First-principles data

| compound | system | method | remark | result |
|---|---|---|---|---|
| Sc-segregated Mo(110)/Ru(0001) coincidence interface | one solute atom per 1.05 nm², matched at 15:16 surface cells, rotated by 24.7°, Ru strained by 3% and 0.9% | RPBE | the same calculation in r2SCAN missed its lab check; an idealized interface, with no sites tried inside the Ru | effect of solute on work of separation, per solute atom, Rice-Wang (positive = cohesion-enhancing, negative = embrittling), Ru-side fracture surface carrying the solute -0.78 eV |
| fluorine-terminated m-HfO2(001) with a bridging F density of 7.6 nm⁻² | O atom (bonded to H and O, and to Hf of the surface; donating an H bond to F, donating an H bond to O; one of 2 alike) of intact adsorbed H2O2, coverage 0.95 per nm² | r2SCAN ΔSCF on r2SCAN+rVV10 geometries | not checked against measurements; one of several forms of this termination; the surface is metastable, as it has a lower form | initial-state O 1s core-level shift vs. O bonded to H and O in gas-phase H2O2 1.72 eV |
| unsupported 3-cation-layer Hf0.5Zr0.5O2 (011) slab cleaved from the antipolar Pbca phase | indexed on a 10.0 × 5.2 × 5.1 Å cell, Hf and Zr in alternate planes, bare | r2SCAN+rVV10 | not checked against measurements; the film left that phase as it relaxed, and what it became depends on the search | average Bader charge on the cations of cation plane 1, counting inwards from the surface (mean of the two sides) 2.62 e; average Bader charge on the cations of cation plane 2, counting inwards from the surface (mean of the two sides) 2.58 e |
| cubic diamond (C) | Pt at a substitutional site, charge +1, spin 1/2, about C3v symmetry, nucleus: Pt with 7 C at 1.86 to 2.52 Å, part of the defect, 1.86 Å from the atom with the most spin | r2SCAN on HSE06 geometries | transition-metal guests' couplings missed their lab check; much of the isotropic part may be the PAW potential's error; the orbital term is left out, and may be large; in a test radical the isotropic part was over 25% off the all-electron value | average of the three principal values of the ¹⁹⁵Pt hyperfine tensor -238 MHz |
| (100) HfF4 with one additional HfF4 unit | reaction Hf* + F* + Si(CH3)3(OCH3)(g) → Hf(OCH3)* + SiF(CH3)3(g) at the added Hf atom (originally bonded to 6 F), 1.52 nm² cell | r2SCAN+rVV10 | not checked against measurements | reaction energy for uptake of the ligand -0.57 eV |
| a-SiO2 with 4.1 F atoms/nm² | etch step (*O)SiF3 + COF2(g) → *OCOF + SiF4(g) (COF2 breaking the last Si-O back bond; once the site has reacted with 2 HF), at the Si that starts bonded to F at 1.56, F at 1.57, F at 1.57 and O at 1.60 Å, whose 1.60 Å bond breaks, 1.45 nm² cell | HSE06-D3(BJ)//r2SCAN+rVV10 | one edge is a state of the slab's back; one patch of a glass that a learned potential made; one site of one small amorphous model; the surface is metastable, as it has a lower form | slab LUMO energy vs. vacuum after reaction, with any gas-phase product removed -2.14 eV |
| COOH on the (321) surface of molybdenum precovered with 3.0 (CH3)3CN species per nm² | 1.67 nm² cell | rev-vdW-DF2 | this method missed its lab check on clean surfaces; the layer rearranges into a lower form than its reference; the search may have missed a lower arrangement of the layer; the clean surface's cell may differ in width | change in adsorbate binding energy from the clean surface (positive = weakened, negative = strengthened) 0.28 eV |
| MgF2(110) slab | ligand transfer F* + AlCl(CH3)2 → CH3* + AlFCl(CH3), which hands CH3 to a top Mg atom (originally bonded to 5 F), 1.58 nm² cell | r2SCAN+rVV10 | this method missed its lab check on barriers; a higher saddle may lie on the way; a lower path may exist; the barrier may be largely the molecule's release from another site; the product has a lower form; the saddle may be that of another motion | largest cumulative energy rise from any state to a later one on the reaction and desorption pathway 4.01 eV |
| antiferrodistortive SrTiO3 | Zn substitutional on Ti, charge -1, spin 1/2, about C1 symmetry, nucleus: Zn with 6 O at 2.04 to 2.15 Å, part of the defect, 2.15 Å from the atom with the most spin | HSE06 hybrid DFT | this charge is never the stable one; some of the distortion may be the host's own | ⁶⁷Zn quadrupolar coupling constant CQ 12.8 MHz; quadrupole asymmetry parameter 0.15; spin density integrated over the atom's Voronoi cell 0.017 electrons; s-orbital spin population in the atom's PAW sphere -0.002 electrons; d-orbital spin population in the atom's PAW sphere 0.019 electrons |
| amorphous indium gallium zinc oxide with an atomic ratio of In:Ga:Zn = 10:1:1 | In atom (bonded to 4 O and 1 H; to 5 O without the defect; 1.94 Å from the defect) at an O vacancy holding one H (charge -1; as H on metal; the missing O was bonded to 4 In; nearest metals In at 2.0 Å, In at 2.4 Å, Zn at 2.6 Å, In at 2.8 Å and In at 2.8 Å) | LAK on r2SCAN geometries | such values missed their lab check, which had only other elements; a learned potential made the glass; it may ionize in a larger cell; metals trap two of the electrons, and in HSE06 such forms are almost never as stable as charge +1; includes a lasting rearrangement of the glass | ¹¹⁵In quadrupolar coupling constant C_Q 318 MHz |
| gaseous OsCl3 | name: osmium trichloride | binary-encounter-Bethe (BEB) theory on G0W0 levels//ωB97X-D3(BJ) | not checked against measurements | ⟨σ_ion v⟩ for Maxwellian electrons at kT_e = 2 eV 4.2e-16 m³/s; ⟨σ_ion v⟩ for Maxwellian electrons at kT_e = 3 eV 3.5e-15 m³/s; ⟨σ_ion v⟩ for Maxwellian electrons at kT_e = 5 eV 2.3e-14 m³/s; ⟨σ_ion v⟩ for Maxwellian electrons at kT_e = 10 eV 1.2e-13 m³/s |
| Si self-diffusion in bulk diamond-cubic Si | charge 0 | DFT (PBEsol) | not checked against measurements | migration barrier of the Si self-interstitial 0.31 eV |